Task: estimate the r2SCAN result for Al2Zr3Te8Cl2 in P-3m1 (element: Te).
Answer: average screening contribution to the Te 3d5/2 shift 0.75 eV

Task: estimate the r2SCAN result for YTe5 in P4/nmm (element: Te).
Answer: average screening contribution to the Te 3d5/2 shift 0.24 eV

Q: What does r2SCAN give for Br₅Te₂Zr in C2/m?
A: The average screening contribution to the Te 3d5/2 shift is 0.83 eV.

Task: estimate the r2SCAN result for Cu₂K₄Te₅ in Imm2 (element: Te).
Answer: average screening contribution to the Te 3d5/2 shift 0.58 eV